HfO$_{2}$ in Pca2$_{1}$, orthorhombic, La incorporated on the Hf sublattice next to C incorporated on the O sublattice, charge 0, spin 1/2, on the O site with 4 Hf at a mean 2.18 Å, about C1 symmetry, nucleus: La with 7 O at 2.28 to 2.77 Å and 1 C at 2.58 Å, part of the defect, 2.58 Å from the atom with the most spin by HSE06 (remark: the electron may be partly the host's own; the isotropic part lacks core polarization) => lanthanum-139 principal hyperfine constant closest to zero -1.26 MHz, intermediate-magnitude principal value of the ¹³⁹La hyperfine tensor -21.1 MHz, lanthanum-139 principal hyperfine constant A$_{zz}$ (largest in magnitude) -26.0 MHz